{"formula": "Zr-doped Y2O3 glass (24 cation % Zr)", "xc": "r2SCAN with HSE06's shift", "remark": "a learned potential made the glass", "computed Tauc-plot optical bandgap [eV]": 5.34, "optical constant n at 633 nm": 2.029}
{"formula": "arsenic-antimony-selenium glass (50 at.% As, 12 at.% Sb and 38 at.% Se)", "xc": "r2SCAN with HSE06's shift", "remark": "a learned potential made the glass; this method failed a lab check: Tauc gap, between like materials", "computed Tauc-plot optical bandgap [eV]": 1.08}
{"formula": "zirconium-nickel-copper-nitrogen glass (63 at.% Zr, 22 at.% Ni, 5 at.% Cu and 10 at.% N)", "xc": "DFT (r2SCAN)", "remark": "a learned potential made the glass", "ρ [g/cm^3]": 6.954, "mean number of nearest neighbours": 11.6, "mean bond length [Å]": 2.946, "E_form [eV per atom]": -0.461}
{"formula": "Hf-Ba-La-O glass (cation ratio Hf:Ba:La = 40:34:26)", "xc": "r2SCAN+rVV10", "remark": "a learned potential made the glass", "ρ [g/cm^3]": 6.957, "elastic modulus (E) [GPa]": 73.0, "mean coordination of the cations": 6.36, "mean bond length [Å]": 2.440, "E_form [eV per atom]": -3.55}
{"formula": "gallium-germanium-tellurium-sulfur glass (20 at.% Ga, 37 at.% Ge, 13 at.% Te and 30 at.% S)", "xc": "r2SCAN+rVV10", "remark": "a learned potential made the glass", "ρ [g/cm^3]": 4.482, "elastic modulus (E) [GPa]": 46.1, "mean number of nearest neighbours": 3.34, "mean bond length [Å]": 2.458, "E_form [eV per atom]": -0.222}
{"formula": "germanium-antimony-tellurium-sulfur glass (20 at.% Ge, 12 at.% Sb, 46 at.% Te and 22 at.% S)", "xc": "r2SCAN with HSE06's shift", "remark": "a learned potential made the glass", "optical constant n at 1550 nm": 3.616}
{"formula": "La-Zr-O glass (cation ratio La:Zr = 69:31)", "xc": "r2SCAN+rVV10", "remark": "a learned potential made the glass", "ρ [g/cm^3]": 5.933, "elastic modulus (E) [GPa]": 88.7, "mean coordination of the cations": 6.42, "mean bond length [Å]": 2.365, "E_form [eV per atom]": -3.70}
{"formula": "silicon-oxygen-hydrogen glass (83 at.% Si, 6 at.% O and 11 at.% H, 2.188 g/cm3)", "xc": "r2SCAN+rVV10", "remark": "a learned potential made the glass", "elastic modulus (E) [GPa]": 92.5, "mean number of nearest neighbours": 3.83, "mean bond length [Å]": 2.298, "E_form [eV per atom]": -0.0168, "p [GPa]": 0.84}
{"formula": "amorphous Ge21Si6Se73", "xc": "r2SCAN with HSE06's shift", "remark": "a learned potential made the glass", "optical constant n at 1550 nm": 2.399}
{"formula": "gallium-germanium-arsenic-tellurium glass (18 at.% Ga, 14 at.% Ge, 5 at.% As and 63 at.% Te)", "xc": "DFT (r2SCAN)", "remark": "a learned potential made the glass", "static dielectric constant ε0": 21.5}
{"formula": "Zr-Ti-Al-O glass (cation ratio Zr:Ti:Al = 56:23:21)", "xc": "r2SCAN with HSE06's shift", "remark": "a learned potential made the glass", "computed Tauc-plot optical bandgap [eV]": 4.54, "optical constant n at 633 nm": 2.142}
{"formula": "amorphous As40Se45S15", "xc": "hybrid DFT (HSE06)", "remark": "a learned potential made the glass", "computed energy gap excluding band tails [eV]": 2.28}
{"formula": "In-Zn-Al-O glass (cation ratio In:Zn:Al = 60:32:8)", "xc": "r2SCAN+rVV10", "remark": "a learned potential made the glass", "ρ [g/cm^3]": 6.221, "elastic modulus (E) [GPa]": 101, "mean coordination of the cations": 5.05, "mean bond length [Å]": 2.087, "E_form [eV per atom]": -1.82}
{"formula": "Zr-Al-Hf-O glass (cation ratio Zr:Al:Hf = 39:31:30)", "xc": "DFT (r2SCAN)", "remark": "a learned potential made the glass", "static dielectric constant ε0": 17.8}
{"formula": "amorphous Y45Nb29Zr26 oxide", "xc": "r2SCAN with HSE06's shift", "remark": "a learned potential made the glass", "computed Tauc-plot optical bandgap [eV]": 4.54, "optical constant n at 633 nm": 2.122}
{"formula": "germanium-tellurium-selenium glass (43 at.% Ge, 17 at.% Te and 40 at.% Se)", "xc": "r2SCAN with HSE06's shift", "remark": "a learned potential made the glass", "optical constant n at 1550 nm": 3.330}
{"formula": "Sn-Si-In-O glass (cation ratio Sn:Si:In = 52:27:21)", "xc": "DFT (r2SCAN)", "remark": "a learned potential made the glass", "static dielectric constant ε0": 11.6}
{"formula": "Zr-Y-La-O glass (cation ratio Zr:Y:La = 65:21:14)", "xc": "r2SCAN with HSE06's shift", "remark": "a learned potential made the glass", "computed Tauc-plot optical bandgap [eV]": 5.12, "optical constant n at 633 nm": 2.132}
{"formula": "Si-Zr-Ca-O glass (cation ratio Si:Zr:Ca = 70:23:7)", "xc": "DFT (r2SCAN)", "remark": "a learned potential made the glass", "static dielectric constant ε0": 6.98}
{"formula": "arsenic-selenium glass (19 at.% As and 81 at.% Se)", "xc": "a learned potential", "ρ [g/cm^3]": 4.151, "total atomic number density [atoms/nm³]": 31.97, "mean number of nearest neighbours per atom": 2.191}
{"formula": "Al-Ti-W-O glass (cation ratio Al:Ti:W = 57:37:6)", "xc": "DFT (r2SCAN)", "remark": "a learned potential made the glass", "static dielectric constant ε0": 14.3}
{"formula": "Ta-La-Si-Ti-O glass (cation ratio Ta:La:Si:Ti = 53:21:18:8)", "xc": "r2SCAN+rVV10", "remark": "a learned potential made the glass", "ρ [g/cm^3]": 6.287, "elastic modulus (E) [GPa]": 77.3, "mean coordination of the cations": 5.74, "mean bond length [Å]": 2.085, "E_form [eV per atom]": -3.21}
{"formula": "germanium-silicon-selenium-sulfur glass (30 at.% Ge, 16 at.% Si, 41 at.% Se and 13 at.% S)", "xc": "DFT (r2SCAN)", "remark": "a learned potential made the glass", "static dielectric constant ε0": 14.2}
{"formula": "germanium-antimony-phosphorus-selenium glass (7 at.% Ge, 26 at.% Sb, 12 at.% P and 55 at.% Se)", "xc": "DFT (r2SCAN)", "remark": "a learned potential made the glass", "static dielectric constant ε0": 21.2}